Q: What does DFT (PBEsol) give for Ge_O (6-fold site) in T′-lanthanum cuprate (1 out of 20)?
A: The N(E) within ~0.4 eV of EF is 0.149 states/eV per atom.